Calculated properties

1. AuWSe3 (space group P21/m, monoclinic): r2SCAN+rVV10 formation enthalpy -0.35 eV atom⁻¹
2. MnGa2 (space group P4/mmm, tetragonal): r²SCAN shear modulus 46 GPa, Young's modulus 115 GPa
3. Co2Al3 (space group I4/mmm, tetragonal): r²SCAN formation enthalpy -0.46 eV atom⁻¹
4. Bi4TeS5 (space group C2/m, monoclinic): r2SCAN+rVV10 magnetic moment 0.00 Bohr magnetons per atom
5. Cs40Na10CrAg9Bi20 (space group P-1, triclinic): r²SCAN formation enthalpy -0.46 eV atom⁻¹
6. TiGe3N5 (space group P21/m, monoclinic): r²SCAN formation enthalpy -0.46 eV atom⁻¹
7. Ti3CoOs (space group I4mm): PBEsol formation enthalpy -0.46 eV atom⁻¹
8. MnF3 (manganese(III) fluoride) (space group C2/c, monoclinic): HSE06 max. atomic moment 3.27 μ_B, spontaneous magnetization 0.85 T, ferromagnetic stabilization energy relative to the lowest competing magnetic order 0.0 meV per magnetic atom; vs observed: ordered moment = 4 μB (monoclinic, for Mn, neutron diffraction)
9. FeCoSb (space group F-43m, cubic), double counting: fixed, bands: r2scan, kelvin: 600: r2SCAN+DMFT at 600 K with a fixed double counting magnetic-ion character at the poorer band edge in DMFT, set to 0 if gapless or if a wide band determines the gap 0.00 %, mean persistent Fe moment (DMFT) 2.50 μ_B
10. Cs4Au4InBi (space group I-4), (103) surface: r²SCAN (remark: perhaps lowered by a distortion) surface energy per unit area 0.18 J m-2
11. NiSO3·5H2O (space group P1): r2SCAN+rVV10 incompressibility 36 GPa
12. Cu2Ge3O8 (space group C2/m, monoclinic): r2SCAN+U shear modulus 79 GPa, Young's modulus 205 GPa